DFT results

Formula  Symmetry  Functional  Result
15R-ZnS  R3m  r2SCAN shifted to the HSE06 gap  onset of direct absorption at 1 per μm 3.47 eV; calculated onset above band gap 0.04 eV; onset of direct absorption at 10 per μm 4.74 eV; direct absorption at 589 nm 0.00 per μm; efficiency of an ideal solar cell 0.5 μm thick by direct absorption 1.4 %
Sc₄RhPd₂Ga  R-3m  r²SCAN  volume 17.8 Å³/atom
Tm6Co30P19  P-6  r²SCAN  volume 11.8 Å³/atom
AuTe₂I  Pmma  r2SCAN+rVV10  elastic constant (C44) 25.3 GPa; elastic constant (C55) 18.5 GPa; elastic constant (C66) 6.1 GPa